Task: estimate the DFT (PBEsol) result for an orthorhombic ScHfAg(001) slab (No. 62) (12.0 Å film).
Answer: mean density of states in a window of roughly ±0.2 eV centred on EF 1.679 states/eV per atom

Q: What does DFT-LDA give for Mg3PdAl3Ge2 (P-62m)?
A: The mean density of states in a window of roughly ±0.2 eV centred on EF is 0.195 states/eV per atom.

Q: What does HSE06 hybrid DFT give for a layered perovskite distrontium ruthenate(001) slab (6.3 Å film)?
A: The mean density of states in a window of roughly ±0.2 eV centred on EF is 0.391 states/eV per atom.

Q: What does BEEF-vdW give for a monoclinic ZrTi₄Ir(100) slab (No. 12) (8.1 Å film)?
A: The mean density of states in a window of roughly ±0.2 eV centred on EF is 1.431 states/eV per atom.